We ran HISS on a Co atom occupying an Ir lattice site (CoIr) in Ca4Ir (space group Pm-3m) (1 of 8 replaced) and found that its electronic DOS in a window of about ±0.4 eV centered on the Fermi energy is 0.497 states/eV per atom.
When a Zn atom occupying an In lattice site (ZnIn) in Ge2BiInTe5 (space group P3m1) (1 of 4 replaced) is calculated with HISS, the electronic DOS in a window of about ±0.4 eV centered on the Fermi energy is 0.122 states/eV per atom.
When a (1 1 0)-oriented surface of Sc2PdAu (space group P4/mmm) (film 4.7 angstroms in thickness) is calculated with DFT (PBEsol), the electronic DOS in a window of about ±0.2 eV centered on the Fermi energy is 0.874 states/eV per atom.
We ran r²SCAN+D3(BJ)-ATM on a (1 1 0)-oriented surface of Sc4ZrZn (space group P4/mmm) (film 6.8 angstroms in thickness) and found that its vacuum work function is 3.2 eV.
When C substituting for O (site 3 of 4) in monoclinic LaTaO4 (space group P21/c) (6.25% C) is calculated with DFT (PBEsol), the calculated electronic gap between occupied and empty levels is 0.760 eV.
When LaNiO2 (space group P4/mmm) is calculated with PBEsol+DMFT, the largest long-lived d-shell local moment in the paramagnetic state is 0.818 Bohr magnetons and the largest instantaneous d-electron local moment is 1.081 Bohr magnetons.
When the (110) surface of In2AlAs3 (space group C2221) (5.6 Å film) is calculated with DFT (PBEsol), the average nearest-neighbor distance is 2.565 Å, the film thickness measured between the outermost atomic centers is 4.669 Å and the shortest interatomic distance d_min is 2.462 Å.
We ran DFT (r2SCAN) on a Cu atom occupying a Co lattice site (CuCo) in Mn2CoAl (space group F-43m) (12.5% Cu doping) and found that its calculated electronic gap between occupied and empty levels is 0.000 eV.
We ran TASK on Ba2Au4SiGeS4Se4 (space group P2) and found that its conduction-band effective mass is 0.49 m₀.
We ran DFT (PBEsol) on a (1 1 1)-oriented surface of CaTl3 (space group Pm-3m) (film 5.5 angstroms in thickness) and found that its γ_surf is 0.5 J m⁻².
We ran DFT (r2SCAN) on a neutral Pt vacancy (VPt) (site 3 of 4) in YSc2Pt9 (space group P4/mmm) (24-atom simulation cell, with respect to the elemental phases) and found that its energy of formation is 2.2 eV.
We ran PBEsol+DMFT on SrCuMnGe2 (space group I-4m2) and found that its largest long-lived d-shell local moment in the paramagnetic state is 3.139 Bohr magnetons and its largest instantaneous d-electron local moment is 3.367 Bohr magnetons.
When a two-dimensional (2D) nanosheet of WMo3Se4Te4 (space group Cm) (1-layer slab) is calculated with r²SCAN+D3(BJ)-ATM (remark: doubtful), the EA is 4.3 eV.
We ran r²SCAN+rVV10 on a (11-20)-oriented surface of TiNbNi2Zn2 (space group P-3m1) (film 8.5 angstroms in thickness) and found that its electronic DOS in a window of about ±0.2 eV centered on the Fermi energy is 0.869 states/eV per atom.
We ran r²SCAN+SOC on the (11-20) surface of Pt3Ag (space group R-3m) (8.3 Å film) (remark: doubtful: it includes the strain energy of another functional's geometry) and found that its γ_surf is 1.9 J m⁻².
We ran DFT (PBEsol) on an In atom occupying a Ge lattice site (InGe) (next to 1 Ge, 3 Rh and 5 Y) in Y3RhGe3 (space group P-1) (1 of 12 replaced) and found that its electronic DOS in a window of about ±0.4 eV centered on the Fermi energy is 0.603 states/eV per atom.
When a (010)-cut slab of Nb5Ni (~13 Å thick ({110} of the parent cubic lattice)) is calculated with hybrid DFT (HSE06), the vacuum work function is 4.6 eV.
When a (11-20)-oriented surface of In3Ga2P2Sb3 (space group R3m) (film 8.6 angstroms in thickness) is calculated with HISS+SOC, the calculated direct gap Eg,dir is 1.649 eV.
When a Pt atom occupying an Ag lattice site (PtAg) (site 1 of 3) in Ag5In3 (space group Cmmm) (1 of 20 replaced) is calculated with hybrid DFT (HSE06) (remark: doubtful), the ΔE_sub is -0.7 eV.
When Lu substituting for Ca in cubic CaSiO3 perovskite (space group Pm-3m) (1 in 8) is calculated with rMS-RPBEl (remark: doubtful: it includes the strain energy of another functional's geometry), the ΔE_sub is 2.7 eV.
When a neutral Ga vacancy (site 1 of 3) in InGa3N4 (space group R3m) (32-atom cell) is calculated with hybrid DFT (HSE06), the average outward movement of the atoms coordinating the defect site is 0.239 Å and the largest host-atom relaxation distance is 0.243 Å.
When BaRh3Zn2 (space group P6/mmm) is calculated with hybrid DFT (HSE06), the electronic DOS in a window of about ±0.4 eV centered on the Fermi energy is 0.498 states/eV per atom, the polycrystalline shear modulus in the Voigt-Reuss-Hill approximation is 51.23 GPa, the Young's modulus (Voigt–Reuss–Hill average) is 133.4 GPa, the C11 is 168.6 GPa, the C12 is 74.87 GPa and the C13 is 81.22 GPa.
We ran EAM (force field) on FeCoNi2 (space group Pm) (remark: doubtful: it relaxed to a cell whose proportions differ from the given one's by over 8%) and found that its bulk modulus is 162 GPa.
When BaGa2Si2 (space group Cmcm) is calculated with DFT (LDA), the electronic DOS in a window of about ±0.2 eV centered on the Fermi energy is 0.176 states/eV per atom.